DFT results

* wurtzite AlN with Mg on 8.33% of the cation sites and Ti on 8.33% of the cation sites, (0001) film at -3% biaxial strain, one quasi-random Al40Mg4Ti4N48 cell: HSE06 on r²SCAN+rVV10 geometries (remark: this method missed its lab check) calculated E_gap (counting any defect levels) 3.24 eV
* 4-layer stack of GaSe in AbbA BccB CaaC AbbA stacking, registry given bottom first, anions in caps: HSE06 on r²SCAN+rVV10 geometries (remark: not checked against measurements) calculated E_gap 2.12 eV